First-principles data

Q: What does r2SCAN+rVV10 give for orthorhombic La2Se3Sr (space group Immm)?
A: The average interband ε₂ between 800 and 2500 nm is 6.5.

Task: estimate the r2SCAN meta-GGA result for monoclinic C3Hf2Nb2 (space group C2/m).
Answer: average interband ε₂ between 800 and 2500 nm 27